First-principles data

## amorphous InGaZnO4, Ga atom (bonded to 4 O; 3.01 Å from the defect) at an O vacancy (charge +2; the missing O was bonded to 2 In and 2 Zn; nearest metals Zn at 2.2 Å, In at 2.4 Å, In at 2.4 Å, Ga at 3.0 Å and Zn at 3.5 Å)
r2SCAN results
remark: not checked against measurements; a learned potential made the glass; includes a lasting rearrangement of the glass; without the cell's charged background, about 0.2 eV higher per unit of positive charge; with the core hole its sign may differ
initial-state Ga 1s binding-energy shift (relative to its element's mean in the defect-free film): 0.39 eV
initial-state Ga 1s binding-energy shift (relative to the same atom without the defect): 0.20 eV